{"formula": "YNi3AuB", "sg": "P-31m", "case": "Se substituting for B, 1 in 6", "xc": "SCAN+rVV10", "remark": "doubtful: it includes the strain energy of another functional's geometry", "substitution energy [eV]": 1.64}
{"formula": "orthorhombic NbReS2Te2", "sg": "Imm2, No. 44", "case": "(110) facet, 10.2 Å film", "xc": "r2SCAN", "remark": "doubtful: it includes the strain energy of another functional's geometry", "surface energy [J/m2]": 0.44}
{"formula": "CdHgOSe", "sg": "Pca21", "xc": "LDA", "density of states within about 0.4 eV of the Fermi level [states/eV per atom]": 0.257}
{"formula": "rhombohedral Ir2CoPt", "sg": "R3m, No. 160", "xc": "PBEsol", "density of states within about 0.2 eV of the Fermi level [states/eV per atom]": 1.134, "mean Fermi velocity [10⁵ m/s]": 4.161, "spin polarisation near the Fermi level [%]": -17.54, "largest spin moment on one atom [μB]": 1.638}
{"formula": "monoclinic Co2P2O7", "sg": "P2_1/c, No. 14", "case": "V_O^{0} center (site 3 of 4), 44-atom cell", "xc": "r2SCAN", "remark": "not the ground state", "net spin moment of the cell [μB]": 24, "largest spin moment on one atom [μB]": 2.672}
{"formula": "ZrSn2S2Se4", "case": "sheet", "xc": "SCAN+rVV10", "remark": "doubtful", "electron affinity [eV]": 5.67}
{"formula": "cubic Cs2NpBr6", "sg": "Fm-3m, No. 225", "case": "(111) facet, 19.0 Å film", "xc": "PBEsol", "remark": "doubtful: the run may have ended in a false, metastable or unconverged electronic or spin state", "surface energy [J/m2]": 0.01}
{"formula": "Cu2SiTe3", "sg": "Cc", "xc": "PBEsol", "volume [Å³/atom]": 25.4}
{"formula": "tetragonal Zr5TaZn4", "sg": "P4/mmm, No. 123", "case": "V_Zr^{0} center (site 1 of 3), 40-atom cell, from the pure elements", "xc": "r2SCAN+D3(BJ)-ATM", "remark": "doubtful: it includes the strain energy of another functional's geometry", "formation energy [eV]": 2.50}
{"formula": "trigonal W2V2S5Se3", "sg": "P3m1, No. 156", "case": "Ta_W center (site 2 of 2), 1 in 6", "xc": "rVV10", "density of states within about 0.4 eV of the Fermi level [states/eV per atom]": 0.345, "spin polarisation near the Fermi level [%]": -26.75, "net spin moment of the cell [μB]": 5.3, "largest spin moment on one atom [μB]": 0.836}
{"formula": "rhombohedral Mg3Sc6O", "sg": "R-3m, No. 166", "case": "V_Sc^{0} center (site 2 of 2), 40-atom cell, from the pure elements", "xc": "r2SCAN+rVV10", "formation energy [eV]": 1.35}
{"formula": "orthorhombic InGa4Sb5", "sg": "Imm2, No. 44", "xc": "HSE06", "theoretical smallest direct gap [eV]": 0.587}
{"formula": "orthorhombic Co3Ni", "sg": "Pmmn, No. 59", "case": "(100) facet, 7.9 Å film", "xc": "HSE12s", "remark": "doubtful: the cells may be in different spin or electronic states, so their differences needn't come from the stated change", "magnetic moment [μB/atom]": 1.80}
{"formula": "hexagonal LaAgPb", "sg": "P6_3mc, No. 186", "xc": "PET-OMat-S (machine-learned potential)", "volume [Å³/atom]": 28.1}
{"formula": "trigonal MgCdZn2Te4", "sg": "P3m1, No. 156", "xc": "PBEsol", "hole mass (harmonic mean over directions) [m_e]": 0.250, "shear modulus (Hill average) [GPa]": 16.06, "Young's modulus (Hill average) [GPa]": 42.85, "elastic constant C11 [GPa]": 65.26, "elastic constant C12 [GPa]": 32.54}
{"formula": "YAlO3", "case": "(010)-oriented film, about 11 Å thick (on the ordered crystal's own axes), with S for the outermost O", "xc": "PBEsol", "mean distance to the nearest neighbour [Å]": 1.989, "height between the outermost atoms [Å]": 11.53, "distance from a replaced site to the nearest atom of the rest of the film [Å]": 2.227}
{"formula": "trigonal Ca3In4Ge2", "sg": "P31m, No. 157", "case": "Ge_i^{0} center, 27-atom cell", "xc": "HSE06", "density of states within about 0.4 eV of the Fermi level [states/eV per atom]": 0.302}
{"formula": "In3NAsSb", "sg": "Imm2", "case": "Al substituting for In (site 1 of 3), 1 in 15", "xc": "PET-OMat-S (machine-learned potential)", "substitution energy [eV]": -0.96}
{"formula": "tetragonal Nb5Al3", "sg": "I4/mcm, No. 140", "case": "(101) facet, 11.3 Å film", "xc": "vdW-DF3-opt2", "work function [eV]": 4.30}
{"formula": "cubic PbZn3S4", "sg": "P-43m, No. 215", "xc": "LDA", "theoretical widest gap near the Fermi level [eV]": 0.641, "theoretical gap between filled and empty levels [eV]": 0.641}
{"formula": "orthorhombic Cr3CN", "sg": "Cmcm, No. 63", "xc": "HISS", "theoretical band gap [eV]": 0.00}
{"formula": "Ni4CuIn", "sg": "F-43m", "xc": "PBEsol+DMFT", "remark": "not the ground state", "largest lasting moment of a d shell in the paramagnet [μB]": 0.150, "largest instantaneous moment of a d shell [μB]": 1.001}
{"formula": "triclinic FrGaSSe", "sg": "P-1, No. 2", "case": "(100) facet, 5.5 Å film", "xc": "HLE16", "ionization potential [eV]": 5.85}
{"formula": "tetragonal Ti2NbZn", "sg": "P4/mmm, No. 123", "case": "V_Nb^{0} center, 32-atom cell, from the pure elements", "xc": "N12", "remark": "doubtful: it includes the strain energy of another functional's geometry", "formation energy [eV]": 2.01}